Computed values

* (NH2 + H)/Si(100)-(2×1) (one pair per dimer, all NH2 on one side of the row), Ru atom (in O2Ru; bonded to 2 O, and to 3 Si of the surface) of reacted RuO4 (split into ORu (on Si) and 3 × O (on Si)), adsorbate coverage of 0.85 per nm²: PBEsol ΔSCF on r2SCAN+rVV10 geometries (remark: its lab check passed, but had no case like this; its calibration, in a metal, may not carry over; other products may be lower; less sure, as electrons probably drifted into a level that the hole pulls down; less sure for a transition metal in a compound) core-level Ru 3d5/2 binding energy (from the vacuum level of the adsorbate-free surface, calibrated to one measured line) 283.46 eV
* bare Ru(0001), surface Ru atom (bonded to 9 Ru, and to C and Ru of the adsorbate; level with the adsorbate-free surface's top heavy atom) beside reacted Ru(EtCp)2 (rearranged), coverage 0.99 per nm²: r2SCAN ΔSCF on r2SCAN+rVV10 geometries (remark: its lab check passed, but had no case like this; other products may be lower) core-level Ru 3d5/2 binding energy (from the Fermi level, calibrated to one measured line) 279.76 eV, core-level Ru 3d5/2 binding-energy shift (relative to the substrate's own line) -0.23 eV, initial-state part of the Ru 3d5/2 shift (relative to the substrate's own line) -0.20 eV, final-state (screening) part of the Ru 3d5/2 shift (relative to the substrate's own line) -0.03 eV
* clean m-HfO2(001), Ru atom (bonded to 4 O, and to O of the surface) of intact adsorbed RuO4, adsorbate coverage of 0.95 per nm²: r2SCAN ΔSCF on r2SCAN+rVV10 geometries (remark: its lab check passed, but had no case like this; the surface is metastable, as it has a lower form; its calibration, in a metal, may not carry over; a bond of the surface opens; less sure, as electrons probably drifted into a level that the hole pulls down; functionals disagree widely; less sure for a transition metal in a compound) core-level Ru 3d5/2 binding energy (from the vacuum level of the adsorbate-free surface, calibrated to one measured line) 291.34 eV